Compound & Symmetry & Method & Result \\
\hline
YPd5Sn2 & Immm & DFT-r2SCAN & stiffness matrix element C11 153 GPa; stiffness matrix element C12 94.2 GPa; stiffness matrix element C13 101 GPa; stiffness matrix element C22 186 GPa; stiffness matrix element C23 103 GPa; stiffness matrix element C33 213 GPa \\
Rh4AcLa & F-43m, No. 216 & DFT-r2SCAN & formation energy per atom -0.66 eV per atom \\
Nd(HF)(BF4)2F & P21/m & DFT-r2SCAN & per-atom electron population of the occupied F(2p) states 5.5; occupied F 2p band center relative to the valence band maximum -2.13 eV \\
Zn2Au4Mg2Ba3 & P-3m1, No. 164 & DFT-r2SCAN & stiffness matrix element C11 58.8 GPa; stiffness matrix element C12 49.1 GPa; stiffness matrix element C13 30.6 GPa; stiffness matrix element C33 51.8 GPa; stiffness matrix element C44 11.4 GPa; stiffness matrix element C14 0.2 GPa \\
AuAgScY & F-43m, No. 216 & DFT-r2SCAN & average Bader volume of Y 15.3 Å^3; average Bader volume of Sc 12.4 Å^3; average Bader volume of Ag 26.7 Å^3; average Bader volume of Au 31.6 Å^3 \\
ordered Ag2Ga2.5Al0.5 & P2/m, No. 10 & DFT-r2SCAN & reflectance dip wavelength 400 nm; dip reflectance 75 % \\
CuCoY2C & P4/mmm, No. 123 & DFT-r2SCAN & volume-normalised absorption cross-section of a small spherical particle in water over 400–700 nm 17 μm²/μm³; volume-normalised absorption cross-section of a small spherical particle in water over 700–1350 nm 8.3 μm²/μm³ \\
NbLaSi3 & P63/mmc, No. 194 & DFT-r2SCAN & formation energy per atom -0.68 eV per atom \\